Simulation summary

Crystal & Space group & Case & Method & avg. 1NN radial relaxation around the defect (+ outward, − inward) [Å] & Maximum host-atom displacement Δr$_{max}$ [Å] \\
\hline
SnNbTi$_2$ & P4/mmm & neutral Sn monovacancy, 32-atom cell & r2SCAN & -0.058 & 0.091 \\
Nb$_3$ZrCN$_3$ & P3m1 & neutral C monovacancy, 32-atom cell & r2SCAN & 0.029 & 0.076 \\
W$_2$GeSi$_3$ & P2$_1$/m & neutral W monovacancy (next to 2 Ge and 8 Si), 24-atom cell & r2SCAN & -0.050 & 0.129 \\
In4TeSe2S & Pm & neutral In-on-Te antisite (site 1 of 2), 32-atom cell & r2SCAN+D3(BJ) & 0.153 & 1.595 \\
Ti$_5$CN$_4$ & I4/mmm & neutral Ti monovacancy (next to 4 C and 2 N), 50-atom cell & r2SCAN & 0.055 & 0.106 \\
GaRh$_2$V & P4/mmm & neutral Ga-on-Rh antisite, 32-atom cell & r2SCAN & 0.044 & 0.178 \\
AlMoSr$_2$O$_6$ & Fm$\bar{3}$m & neutral Al-on-Mo antisite, 40-atom cell & r2SCAN & 0.008 & 0.134 \\
Mn$_4$NbZr & F$\bar{4}$3m & neutral Mn-on-Zr antisite, 24-atom cell & r2SCAN & -0.062 & 0.078 \\